Calculated properties

| compound | symmetry | system | theory | remark | isotropic ²⁷Al HFCC [MHz] | ²⁷Al anisotropic hyperfine constant b (A∥ = a + 2b) [MHz] |
|---|---|---|---|---|---|---|
| wurtzite aluminum nitride | P63mc | Ca_Al–Ca_Al center, charge 0, spin 1, about C1 symmetry, nucleus: Al with 4 N at 1.86 to 1.90 Å, 3.81 Å from the atom with the most spin | HSE06 | the isotropic part lacks core polarization | -13.4 | 0.36 |